DFT results

1. titanium molybdenum silicide (Ti3MoSi2) (Cmmm): PBEsol lowest optical-branch frequency at the BZ center (negative for an imaginary mode) 163.2 1/cm, λ 0.596, average distance an electron travels between collisions at 300 K 2.444 nm
2. Na6OSe2 (P-3m1), fixed Na6OTe2 cell: r²SCAN lowest optical-branch frequency at the BZ center (negative for an imaginary mode) -65.87 1/cm, average ε∞ 3.992, orientationally averaged refractive index in the long-wavelength limit 1.998
3. Ba3Au2Zn2As4 (P-3m1), +3% uniaxial strain along [1-100], other dimensions held: PBEsol lowest optical-branch frequency at the BZ center (negative for an imaginary mode) 31.53 1/cm
4. Hf3TiPd2 intermetallic (P4mm), -2.4% (001) biaxial strain, out-of-plane dimension fixed: PBEsol lowest optical-branch frequency at the BZ center (negative for an imaginary mode) 72.86 1/cm
5. GaAlCdSe3Te (P1), +3% (100) biaxial strain, out-of-plane dimension fixed: r²SCAN lowest optical-branch frequency at the BZ center (negative for an imaginary mode) 57.93 1/cm, average ε∞ 6.278, orientationally averaged refractive index in the long-wavelength limit 2.506
6. HfPd2 intermetallic (Immm), fixed TaPd2 cell: PBEsol lowest optical-branch frequency at the BZ center (negative for an imaginary mode) 122.7 1/cm, λ 0.324, average distance an electron travels between collisions at 300 K 10.10 nm
7. CaYSbS (R3m): PET-OMAD-S (machine-learned potential) lowest optical-branch frequency at the BZ center (negative for an imaginary mode) 129.9 1/cm
8. Sn4SSe2Te (Cmmm), fixed Pb4SSe2Te cell: SevenNet-0 (machine-learned potential) lowest optical-branch frequency at the BZ center (negative for an imaginary mode) -92.31 1/cm